First-principles data

- Si2 Zr1 (Cmcm, No. 63), diffusion of interstitial He: RPBE on rescaled r²SCAN geometries (remark: not checked against measurements; reaching this path from the most stable site may cost more) diffusion barrier in the (010) plane without zero-point correction 1.44 eV, E<sub>m</sub> in the (010) plane (incl. r2SCAN ZPE) 1.39 eV